Computed values

According to PET-OMat-S (machine-learned potential), a neutral vacancy on the barium sublattice (V_Ba) in tetragonal BaIr2Sn2 (I4/mmm) (25-atom supercell, referenced to the pure elements) has a formation energy E_f of 2.58 eV.

At the rev-vdW-DF2 level, cobalt substituting for rhodium (Co_Rh) (site 2 of 2) in hexagonal Ru3Rh (P-6m2) (16.7% Co substitution) shows a density of states within about 0.4 eV of the Fermi energy of 0.993 states/eV per atom, a spin polarization ratio near the Fermi energy of 0.41 % and a maximum site-projected spin moment of 1.090 μ_B.

At the MACE-MPA-0 (machine-learned potential) level, hexagonal Zn3S2Te (P63mc) shows a formation enthalpy of -0.64 eV atom⁻¹.

At the PBEsol level, trigonal RuAgCu2 (P3m1) shows a K0 of 184 GPa.

At the r²SCAN level, a 2D form of monoclinic Hf3VS4Se4 (Pm) (2-layer stack) shows a calculated E_gap of 0.00 eV.

According to PBEsol, orthorhombic Sr2Ir4SnSb3 (C222) has a density of states within about 0.4 eV of the Fermi energy of 0.545 states/eV per atom.

According to rVV10, a neutral vacancy on the sulfur sublattice (V_S) (site 5 of 5) in trigonal Hf2Zr2TaS10 (P-3m1) (supercell size: 45 atoms) has a density of states within about 0.4 eV of the Fermi energy of 0.389 states/eV per atom.

At the PBEsol level, a neutral vacancy on the magnesium sublattice (V_Mg) (site 6 of 7) in orthorhombic Mg14GaSn (Amm2) (32-atom supercell, referenced to the pure elements) shows a formation energy E_f of 0.64 eV.

According to HSE06, the (11-20) face of hexagonal Ba3SnN (P63/mmc) (7.6 Å thick film) has a density of states within about 0.2 eV of the Fermi energy of 0.876 states/eV per atom.

At the HSEsol level, the (100) surface of CaNiPN (P4/nmm) (10.9 Å film) shows a density of states within about 0.2 eV of the Fermi energy of 0.258 states/eV per atom.

According to HSE06, a neutral magnesium antisite on the mercury site (Mg_Hg) in rhombohedral MgHgS2 (R-3m) (supercell size: 28 atoms) has a calculated largest Eg near the Fermi energy of 2.422 eV and a calculated occupied-unoccupied gap of 2.422 eV.

According to HSE06, a (11-20)-cut slab of ZnSnSbBi (thickness: approx. 9 Å, indexing: ordered cell, substitution: P for outermost Bi) has an IP of 4.97 eV.